formula, case, method, remark, Ga 2p core-level binding energy shift relative to the Ga average in the defect-free film [eV]
amorphous InGaZnO₄ with a low mass density of 5.24 g cm⁻³, "Ga atom (with a share of the trapped electrons; neighbours O at 1.81 and 1.94 Å; H at 1.82 Å; nearest metal In at 2.61 Å; 1.72 Å from the defect) at an O vacancy holding one H (charge -1; as H on metal; the missing O was bonded to 2 Ga and 1 Zn; nearest metals Ga at 1.7 Å, Ga at 1.8 Å, Zn at 3.1 Å, Zn at 3.3 Å and In at 3.4 Å)", HSE06 ΔSCF on r2SCAN geometries, "not checked against measurements; a learned potential made the glass; metals trap two of the electrons, and in HSE06 such forms are almost never as stable as charge +1; without the cell's charged background, about 0.2 eV higher per unit of positive charge", -0.01